* m-Hf0.5Zr0.5O2 (010) slab in vacuum (P21/c, 6 cation layers), clean slab, biaxial strain ε = +1.5%, Hf planes alternating with Zr planes: r2SCAN+rVV10 (remark: not checked against measurements) polar displacement of the cations relative to the anions in the film's middle (in-plane magnitude) 0.078 Å, polar displacement of the cations relative to the anions in the film's middle (out-of-plane magnitude) 0.006 Å